When cubic CoMo (#221) (in the WMo lattice) is calculated with GGA-PBEsol (remark: doubtful), the ⟨v$_F$⟩ is 3.096 10⁵ m/s. When tetragonal SnHgS$_2$ (#99) is calculated with vdW-DF-cx, the ⟨v$_F$⟩ is 7.184 10⁵ m/s. When trigonal InFeNAs (#156) is calculated with r²SCAN+rVV10 (remark: doubtful), the ⟨v$_F$⟩ is 5.836 10⁵ m/s. We ran vdW-DF-cx on trigonal AgCu$_2$Au (#156) (in the AgCu$_2$In lattice) and found that its ⟨v$_F$⟩ is 10.94 10⁵ m/s. When Mg2TlAl (F-43m) is calculated with MS2 (remark: doubtful), the ⟨v$_F$⟩ is 9.210 10⁵ m/s. We ran rSCAN on CsCl-type FeTi and found that its ⟨v$_F$⟩ is 5.470 10⁵ m/s. We ran GGA-PBEsol on orthorhombic barium monogermanide (BaGe) (#63) (+2% [001] uniaxial strain) (remark: doubtful) and found that its ⟨v$_F$⟩ is 3.251 10⁵ m/s. When rhombohedral InGaNSb (#160) ((10$\bar{1}$0) biaxial strain, ε = +2.4%) is calculated with GGA-PBEsol (remark: doubtful), the ⟨v$_F$⟩ is 4.718 10⁵ m/s and the E$_{strained}$ − E$_{unstrained}$ is 7.312 meV atom⁻¹. We ran GGA-PBEsol on orthorhombic Ru$_3$Ir (#25) ((001) biaxial strain, ε = +4.5%) (remark: doubtful) and found that its ⟨v$_F$⟩ is 4.876 10⁵ m/s. We ran LAK on rhombohedral AgMg (#166) (remark: doubtful) and found that its ⟨v$_F$⟩ is 12.10 10⁵ m/s. When L12 FePt3 (Pm-3m) is calculated with GGA-PBEsol (remark: not the ground state), the ⟨v$_F$⟩ is 3.146 10⁵ m/s, the DOS spin polarization near E$_F$ is -38.38 %, the maximum atom-resolved spin moment is 3.197 Bohr magnetons, the direction-averaged Drude plasma frequency is 5.857 eV and the (ρλ)_avg over directions is 7.493 10⁻¹⁶ Ω m². Experiment gives it an ordered moment of 3.3 μB (Cu3Au type, for Fe, 0 K, saturation moment). When L12 trinickel silicide ((111) biaxial strain, ε = +3.6%) is calculated with GGA-PBEsol, the ⟨v$_F$⟩ is 1.642 10⁵ m/s, the E$_{strained}$ − E$_{unstrained}$ is 35.37 meV atom⁻¹ and the average of the two in-plane principal stresses (tension taken as positive) is 14.10 GPa. When half-Heusler ErNiSb ((001) biaxial strain, ε = -1.5%) is calculated with r2SCAN meta-GGA, the ⟨v$_F$⟩ is 1.153 10⁵ m/s and the maximum atom-resolved spin moment is 2.890 Bohr magnetons. We ran r²SCAN+D4 on tetragonal copper(II) chloride (CuCl$_2$) (#123) and found that its ⟨v$_F$⟩ is 4.706 10⁵ m/s. We ran GGA-PBE on L12 Ag$_3$In and found that its ⟨v$_F$⟩ is 11.82 10⁵ m/s. We ran WC on cubic LiRhPtBi (#216) and found that its ⟨v$_F$⟩ is 2.837 10⁵ m/s. We ran DFT-LDA on cubic NiAg (#221) and found that its ⟨v$_F$⟩ is 2.311 10⁵ m/s and its maximum atom-resolved spin moment is 0.146 Bohr magnetons. We ran DFT-LDA on TiSSe (R3m) and found that its ⟨v$_F$⟩ is 1.959 10⁵ m/s. We ran PBE+SOC on rhombohedral ordered ZnS$_{0.5}$Se$_{0.5}$ (#166) (in the Sn$_2$SSe lattice) and found that its ⟨v$_F$⟩ is 2.960 10⁵ m/s. We ran GGA-PBE on omega-phase titanium and found that its ⟨v$_F$⟩ is 2.221 10⁵ m/s. We ran DFT-LDA on cubic hafnium nitride (HfN) (#216) (at 5 GPa) (remark: doubtful) and found that its ⟨v$_F$⟩ is 7.502 10⁵ m/s. When AuCu3-type YIn$_3$ is calculated with r2SCAN meta-GGA (remark: doubtful), the ⟨v$_F$⟩ is 6.799 10⁵ m/s. We ran WC on hexagonal close-packed iridium ((11$\bar{2}$0) biaxial strain, ε = +3%) (remark: doubtful) and found that its ⟨v$_F$⟩ is 4.977 10⁵ m/s. We ran GGA-PBE on AuCu3-type YSn$_3$ and found that its ⟨v$_F$⟩ is 6.908 10⁵ m/s, its Voigt–Reuss–Hill shear modulus is 14.68 GPa, its isotropic Young's modulus in the Voigt–Reuss–Hill (VRH) scheme is 40.31 GPa, its second-order elastic constant C$_{11}$ is 62.01 GPa, its second-order elastic constant C$_{12}$ is 48.34 GPa and its second-order elastic constant C$_{44}$ is 24.33 GPa.